Computed values

[HSE06-D3(BJ)//r2SCAN+rVV10 with a ωB97M-V cluster correction] (101)-oriented α-cristobalite SiO2 with 4.9 single surface silanol groups per square nanometer, etch step (*O)SiF2(CH3) + HCl(g) → *OH + SiClF2(CH3)(g) (HCl breaking the last Si-O back bond), 1.63 nm² cell (remark: r2SCAN+rVV10 missed its lab check on barriers): activation energy E_a with respect to the adsorbed reactant state = 1.28 eV, relative TS energy (separated reactants = 0) = 0.93 eV, reverse barrier from the adsorbed products = 0.75 eV, overall barrier height (greatest energy of any state above any preceding one, desorption steps included) = 1.28 eV